Calculated properties

The (0001) surface of InTa3S6 (P-62m) was studied in DFT-r2SCAN, where its WF equals 4.52 eV.
Within DFT-r2SCAN, a (001)-oriented surface of Hf2Cu2Ga3 (#63) is found to have a WF of 4.53 eV.
A (010)-oriented surface of SrRuSn2 (#63) was studied in DFT-r2SCAN, where its WF equals 2.50 eV.
A (0001)-oriented surface of LiTa2S6 (#162) was studied in r2SCAN+D4, where its WF equals 6.66 eV.
Within DFT-r2SCAN, a (011)-oriented surface of La3Ru (#62) is found to have a WF of 2.58 eV.
The (331) surface of ZrTaOs2 (Fm-3m) was studied in DFT-r2SCAN, where its WF equals 3.81 eV.
The (0001) surface of Li9B10C10 (R-3m) was studied in r2SCAN+D4, where its WF equals 6.20 eV.
The (331) surface of TaW3 (Fm-3m) was studied in r2SCAN+rVV10, where its WF equals 4.50 eV.
Within DFT-r2SCAN, a (010)-oriented surface of OsSi2P4 (#8) is found to have a WF of 5.16 eV.
Within DFT-r2SCAN, the (111) surface of WRu2Ir (P4/mmm) is found to have a WF of 5.03 eV.
Within DFT-r2SCAN, a (201)-oriented surface of Mo6ZnP (#200) is found to have a WF of 4.57 eV.
The (110) surface of B2 TiRu (Pm-3m) was studied in DFT-r2SCAN, where its WF equals 4.52 eV.
Within r2SCAN+rVV10, a (013)-oriented surface of RuO2 (ruthenium(IV) oxide) (#62) is found to have a WF of 5.84 eV. In the lab, RuO2 (P42/mnm) shows a work function of 5.1 eV.
The (0001) surface of Rb3Sc8S12 (P-3m1) was studied in r2SCAN+rVV10, where its WF equals 1.88 eV.
Within DFT-r2SCAN, a (103)-oriented surface of VFePt2 (#123) is found to have a WF of 4.69 eV.
A (114)-oriented surface of Pt5Cu3P2 (#139) was studied in DFT-r2SCAN, where its WF equals 5.33 eV.
Within DFT-r2SCAN, a (310)-oriented surface of Sc5MgCu4 (#83) is found to have a WF of 3.62 eV.
Within DFT-PBEsol, a (11-20)-oriented surface of CoNiGaGe2 (#156) (non-spin-polarized) is found to have a WF of 4.62 eV.
A (001)-oriented surface of Ni3P (trinickel phosphide) (#62) (non-spin-polarized) was studied in r2SCAN+rVV10, where its WF equals 4.90 eV.
Within r2SCAN+D3, the (001) surface of ZrSb3 (P21/m) is found to have a WF of 4.08 eV.
The (201) surface of Sc3WRu4 (P4/mmm) was studied in DFT-r2SCAN, where its WF equals 4.17 eV.
Within DFT-r2SCAN, the (11-3) surface of ScZrCu2As3 (P21/m) is found to have a WF of 4.37 eV.
A (011)-oriented surface of Li4Ba2SrBi4 (#71) was studied in r2SCAN+rVV10, where its WF equals 3.40 eV.
Within DFT-r2SCAN, a (001)-oriented surface of Ti2Ru3Ga2 (#139) is found to have a WF of 3.60 eV.